DFT (r2SCAN) gives AuIrTa (space group Imm2, orthorhombic) a states at the Fermi level per eV per atom of its element (Ta 5d) of 0.71, a states at the Fermi level per eV per atom of its element (Ir 5d) of 0.36 and a states at the Fermi level per eV per atom of its element (Au 5d) of 0.069. r²SCAN+rVV10 predicts that C8H21Cl2NOPdS2 (space group P-1, triclinic) has a mean Bader basin volume (N) of 9.4 Å³, a mean Bader basin volume (H) of 5.7 Å³, a mean Bader basin volume (Pd) of 19.6 Å³, a mean Bader basin volume (C) of 9.1 Å³, a mean Bader basin volume (O) of 20.4 Å³ and a mean Bader basin volume (S) of 21.2 Å³.